DFT results

DFT (r2SCAN) predicts that an In atom (bonded to 5 O; 3.89 Å from the defect) at an O vacancy holding two H (charge 0; as two H on metals; the missing O was bonded to 1 In, 1 Ga and 2 Zn; nearest metals Ga at 1.6 Å, Zn at 1.9 Å, In at 2.5 Å, Zn at 2.7 Å and Zn at 3.4 Å) in amorphous In-Ga-Zn-O (In:Ga:Zn = 4:2:3) (remark: such values missed their lab check, which had only other elements; a learned potential made the glass) has a C_Q (e²qQ/h) of ¹¹⁵In of 237 MHz and an asymmetry parameter η of the electric field gradient tensor of 0.61.

HSE06 on r²SCAN geometries gives an In atom (bonded to 6 O; 2.74 Å from the defect) at an O vacancy holding two H (charge +2; as one H on metal and a hydroxyl; the missing O was bonded to 2 In and 2 Zn; nearest metals Zn at 2.2 Å, In at 2.2 Å, Zn at 2.3 Å, In at 2.6 Å and In at 2.9 Å) in a-InZnO (In:Zn = 2:1) (remark: such values missed their lab check, which had only other elements; a learned potential made the glass; includes a lasting rearrangement of the glass; the sign means little, as η is near 1) a C_Q (e²qQ/h) of ¹¹⁵In of -216 MHz.

HSE06 on r²SCAN geometries gives an In atom (bonded to 6 O; 2.93 Å from the defect) at interstitial H (charge +1; as a hydroxyl; nearest metals In at 2.6 Å, In at 2.7 Å, In at 2.7 Å, In at 2.9 Å and In at 2.9 Å) in In2O3 in the amorphous state (remark: such values missed their lab check, which had only other elements; a learned potential made the glass) a C_Q (e²qQ/h) of ¹¹⁵In of -97 MHz.

HSE06 on r²SCAN geometries gives an In atom (neighbours O at 2.10, 2.18, 2.21, 2.25 and 2.43 Å; H at 1.83 Å; nearest metal Zn at 3.14 Å; 1.83 Å from the defect) at an O vacancy holding two H (charge 0; as two H on metals; the missing O was bonded to 2 Ga and 1 Zn; nearest metals Ga at 1.6 Å, Ga at 2.1 Å, Zn at 2.1 Å, Ga at 3.2 Å and In at 3.5 Å) in amorphous In-Ga-Zn-O (In:Ga:Zn = 10:1:1) (remark: such values missed their lab check, which had only other elements; a learned potential made the glass; includes a lasting rearrangement of the glass) a C_Q (e²qQ/h) of ¹¹⁵In of 159 MHz and an asymmetry parameter η of the electric field gradient tensor of 0.64.

LAK on r²SCAN geometries predicts that an In atom (bonded to 5 O; 3.66 Å from the defect) at an O vacancy (charge +2; the missing O was bonded to 4 Zn; nearest metals Zn at 1.9 Å, Zn at 2.2 Å, Zn at 2.4 Å, Zn at 2.7 Å and Zn at 2.9 Å) in amorphous In-Ga-Zn-O (In:Ga:Zn = 1:1:2) (remark: such values missed their lab check, which had only other elements; a learned potential made the glass) has a C_Q (e²qQ/h) of ¹¹⁵In of 207 MHz.

DFT (r2SCAN) gives an In atom (bonded to 5 O; 3.56 Å from the defect) at interstitial H (charge -1; as H on metal; nearest metals In at 1.8 Å, In at 2.3 Å, Ga at 2.5 Å, In at 3.2 Å and Ga at 3.5 Å) in a-InGaO (In:Ga = 2:1) (remark: such values missed their lab check, which had only other elements; a learned potential made the glass; usually not the lowest form at this charge) a C_Q (e²qQ/h) of ¹¹⁵In of 367 MHz and an asymmetry parameter η of the electric field gradient tensor of 0.08.

DFT (r2SCAN) gives an In atom (bonded to 5 O; 2.68 Å from the defect) at interstitial H (charge +1; as a hydroxyl; nearest metals In at 2.7 Å, In at 2.7 Å, In at 2.8 Å, Ga at 3.1 Å and In at 3.5 Å) in a-InGaO (In:Ga = 3:1) (remark: such values missed their lab check, which had only other elements; a learned potential made the glass) a C_Q (e²qQ/h) of ¹¹⁵In of 122 MHz and an asymmetry parameter η of the electric field gradient tensor of 0.87.

LAK on r²SCAN geometries gives an In atom (bonded to 6 O; 2.84 Å from the defect) at an O vacancy holding two H (charge +2; as one H on metal and a hydroxyl; the missing O was bonded to 3 In; nearest metals In at 1.9 Å, In at 2.2 Å, In at 2.7 Å, In at 3.1 Å and In at 3.3 Å) in a-InZnO (In:Zn = 5:1) (remark: such values missed their lab check, which had only other elements; a learned potential made the glass) a C_Q (e²qQ/h) of ¹¹⁵In of 202 MHz.

r²SCAN with semicore states gives an In atom (bonded to 5 O at 2.06 to 2.26 Å) in a-InZnO (In:Zn = 1:1) (pristine, quenched model 6) (remark: such values missed their lab check, which had only other elements; a learned potential made the glass) a C_Q (e²qQ/h) of ¹¹⁵In of 371 MHz.

DFT (r2SCAN) gives an In atom (with a share of the trapped electrons; neighbours O at 2.10, 2.14 and 2.22 Å; nearest metal In at 2.98 Å; 3.08 Å from the defect) at interstitial H (charge -1; as a hydroxyl; nearest metals In at 2.6 Å, In at 2.6 Å, In at 2.6 Å, Ga at 2.7 Å and Zn at 2.9 Å) in amorphous In-Ga-Zn-O (In:Ga:Zn = 5:1:6) (remark: such values missed their lab check, which had only other elements; a learned potential made the glass; it may ionize in a larger cell; metals trap two of the electrons, and in HSE06 such forms are almost never as stable as charge +1; includes a lasting rearrangement of the glass; the sign means little, as η is near 1) a C_Q (e²qQ/h) of ¹¹⁵In of 225 MHz and an asymmetry parameter η of the electric field gradient tensor of 0.80.

HSE06 on r²SCAN geometries predicts that an In atom (bonded to 6 O; 2.80 Å from the defect) at interstitial H (charge +1; as a hydroxyl; nearest metals Ga at 2.4 Å, Ga at 2.5 Å, In at 2.5 Å, Ga at 2.6 Å and In at 2.8 Å) in a-InGaO (In:Ga = 1:2) (remark: such values missed their lab check, which had only other elements; a learned potential made the glass) has a C_Q (e²qQ/h) of ¹¹⁵In of 248 MHz.

LAK on r²SCAN geometries predicts that an In atom (bonded to 5 O at 2.04 to 2.18 Å) in amorphous In-Ga-Zn-O (In:Ga:Zn = 1:4:1) (pristine, quenched model 7) (remark: such values missed their lab check, which had only other elements; a learned potential made the glass) has a C_Q (e²qQ/h) of ¹¹⁵In of 81 MHz.

DFT (r2SCAN) gives an In atom (bonded to 5 O; 3.06 Å from the defect) at an O vacancy holding two H (charge +2; as one H on metal and a hydroxyl; the missing O was bonded to 3 In and 1 Ga; nearest metals In at 2.0 Å, In at 2.2 Å, Ga at 2.4 Å, In at 2.8 Å and In at 3.8 Å) in amorphous In-Ga oxide (In:Ga = 1:1) (remark: such values missed their lab check, which had only other elements; a learned potential made the glass) a C_Q (e²qQ/h) of ¹¹⁵In of 171 MHz and an asymmetry parameter η of the electric field gradient tensor of 0.87.

LAK on r²SCAN geometries gives an In atom (bonded to 5 O; to 4 O without the defect; 3.72 Å from the defect) at an O vacancy holding one H (charge -1; as H on metal; the missing O was bonded to 2 In and 2 Zn; nearest metals Zn at 1.8 Å, In at 2.3 Å, In at 2.4 Å, Zn at 2.7 Å and Zn at 3.6 Å) in a-InZnO (In:Zn = 1:5) (remark: such values missed their lab check, which had only other elements; a learned potential made the glass; it may ionize in a larger cell; metals trap two of the electrons, and in HSE06 such forms are almost never as stable as charge +1) a C_Q (e²qQ/h) of ¹¹⁵In of -230 MHz.

LAK on r²SCAN geometries gives an In atom (bonded to 5 O; 3.32 Å from the defect) at an O vacancy (charge +2; the missing O was bonded to 2 In, 1 Ga and 1 Zn; nearest metals In at 2.3 Å, In at 2.5 Å, Ga at 2.5 Å, Zn at 2.5 Å and In at 3.3 Å) in amorphous In-Ga-Zn-O (In:Ga:Zn = 1:2:1) (remark: such values missed their lab check, which had only other elements; a learned potential made the glass) a C_Q (e²qQ/h) of ¹¹⁵In of -116 MHz.

HSE06 on r²SCAN geometries gives an In atom (neighbours O at 2.04, 2.20, 2.21, 2.35 and 2.43 Å; H at 1.89 Å; nearest metal Zn at 3.18 Å; 1.89 Å from the defect) at an O vacancy with one H 3.7 Å away (charge +1; as H on metal; the missing O was bonded to 3 In and 1 Zn; the metals nearest to the vacant site are Zn at 1.6 Å, In at 2.1 Å, In at 2.6 Å, Zn at 3.0 Å and In at 3.0 Å) in amorphous In-Ga-Zn-O (In:Ga:Zn = 5:1:3) (remark: such values missed their lab check, which had only other elements; a learned potential made the glass) a C_Q (e²qQ/h) of ¹¹⁵In of -295 MHz and an asymmetry parameter η of the electric field gradient tensor of 0.68.

LAK on r²SCAN geometries gives an In atom (bonded to 5 O at 2.05 to 2.26 Å) in amorphous In-Ga-Zn-O (In:Ga:Zn = 2:1:3) (pristine, quenched model 6) (remark: such values missed their lab check, which had only other elements; a learned potential made the glass) a C_Q (e²qQ/h) of ¹¹⁵In of -368 MHz.

LAK on r²SCAN geometries predicts that an In atom (bonded to 6 O; 3.68 Å from the defect) at interstitial H (charge -1; as H on metal; nearest metals Zn at 1.6 Å, Zn at 1.8 Å, Zn at 2.5 Å, In at 2.9 Å and Zn at 3.3 Å) in a-InZnO (In:Zn = 1:2) (remark: such values missed their lab check, which had only other elements; a learned potential made the glass; usually not the lowest form at this charge) has a C_Q (e²qQ/h) of ¹¹⁵In of -145 MHz.

DFT (r2SCAN) gives an In atom (bonded to 7 O; to 6 O without the defect; 3.39 Å from the defect) at interstitial H (charge +1; as a hydroxyl; nearest metals Ga at 2.5 Å, In at 2.6 Å, In at 2.8 Å, In at 2.8 Å and In at 3.1 Å) in amorphous In-Ga-Zn-O (In:Ga:Zn = 2:3:1) (remark: such values missed their lab check, which had only other elements; a learned potential made the glass) a C_Q (e²qQ/h) of ¹¹⁵In of 155 MHz and an asymmetry parameter η of the electric field gradient tensor of 0.84.

r²SCAN with semicore states predicts that an In atom (bonded to 5 O at 2.08 to 2.22 Å) in amorphous In-Ga-Zn-O (In:Ga:Zn = 1:1:4) (pristine, quenched model 5) (remark: such values missed their lab check, which had only other elements; a learned potential made the glass) has a C_Q (e²qQ/h) of ¹¹⁵In of -229 MHz.

DFT (r2SCAN) predicts that an In atom (bonded to 5 O; 3.00 Å from the defect) at an O vacancy (charge 0; the missing O was bonded to 1 In and 2 Ga; nearest metals Ga at 1.1 Å, Ga at 1.7 Å, In at 2.6 Å, In at 3.0 Å and Zn at 3.3 Å) in amorphous In-Ga-Zn-O (In:Ga:Zn = 2:1:1) (remark: such values missed their lab check, which had only other elements; a learned potential made the glass) has a C_Q (e²qQ/h) of ¹¹⁵In of -188 MHz and an asymmetry parameter η of the electric field gradient tensor of 0.72.

HSE06 on r²SCAN geometries gives an In atom (with a share of the trapped electrons; neighbours O at 2.12, 2.18, 2.26 and 2.45 Å; nearest metal Ga at 3.10 Å; 1.76 Å from the defect) at an O vacancy (charge 0; the missing O was bonded to 2 In and 1 Ga; nearest metals In at 1.5 Å, In at 1.8 Å, Ga at 2.2 Å, In at 3.6 Å and Ga at 3.7 Å) in amorphous In-Ga-Zn-O (In:Ga:Zn = 3:2:1) (remark: such values missed their lab check, which had only other elements; a learned potential made the glass; the structure isn't a minimum in HSE06) a C_Q (e²qQ/h) of ¹¹⁵In of 240 MHz and an asymmetry parameter η of the electric field gradient tensor of 0.38.

LAK on r²SCAN geometries predicts that an In atom (bonded to 5 O; 2.69 Å from the defect) at interstitial H (charge -1; as a hydroxyl; nearest metals In at 2.6 Å, In at 2.7 Å, In at 2.8 Å, Zn at 3.2 Å and In at 3.2 Å) in amorphous In-Ga-Zn oxide (In:Ga:Zn = 4:1:1) (remark: such values missed their lab check, which had only other elements; a learned potential made the glass; it may ionize in a larger cell; metals trap two of the electrons, and in HSE06 such forms are almost never as stable as charge +1) has a C_Q (e²qQ/h) of ¹¹⁵In of 189 MHz.

LAK on r²SCAN geometries gives an In atom (bonded to 5 O; 2.72 Å from the defect) at an O vacancy holding two H (charge +2; as one H on metal and a hydroxyl; the missing O was bonded to 3 Ga; nearest metals Ga at 1.9 Å, Ga at 2.2 Å, Ga at 2.3 Å, In at 3.5 Å and Ga at 3.7 Å) in amorphous In-Ga oxide (In:Ga = 1:5) (remark: such values missed their lab check, which had only other elements; a learned potential made the glass) a C_Q (e²qQ/h) of ¹¹⁵In of 243 MHz.